First-principles data

| formula | case | theory | remark | energy of the transition state with respect to the separated reactants [eV] | energy barrier with respect to the adsorbed state [eV] | E$_{TS}$(inhibited) − E$_{TS}$(uninhibited), each at its best site [eV] |
|---|---|---|---|---|---|---|
| amorphous HfO$_{2}$ surface bearing 6.7 OH groups per nm² | reaction O-H* + Hf(NMe2)4 → O-Hf(NMe2)3* + HNMe2 (Hf(NMe2)4 = tetrakis(dimethylamido)hafnium) at a full inhibitor layer of octylphosphonic acid (bound by OctPO3H2 + OH* → PC8H17O3* + H* + H2O; 5.0 per nm²), less one molecule per cell,, 1.19 nm² cell | HSE06-D3(BJ)//r2SCAN+rVV10 | not checked against measurements; from a constrained structure, not a true saddle; one patch of a glass that a learned potential made; the reference layer relaxed to a lower form | 4.93 | 5.68 | 6.98 |